Simulation summary

Calculations on an O atom (bonded to 1 In, 1 Ga and 1 Zn at 1.80 to 2.13 Å) in amorphous InGaZnO4 (defect-free, quenched sample 7) with r²SCAN with semicore states (remark: such values missed their lab check; a learned potential made the glass) yield a ¹⁷O NMR quadrupolar coupling parameter C_Q of 4.27 MHz.